Simulation summary

* MgCu<sub>2</sub>SiSeS<sub>3</sub> [Cm]: DFT (r2SCAN) (remark: signs depend on the cell's orientation) bare electronic contribution to r<sub>51</sub> -0.24 pm/V, bare electronic contribution to r<sub>23</sub> 0.23 pm/V
* AuCs<sub>3</sub>Te<sub>2</sub> [R-3c]: r²SCAN+rVV10 unsigned quadrupole coupling constant (QCC) of Au 668 MHz, maximum gold nuclear quadrupole resonance (NQR) frequency 334 MHz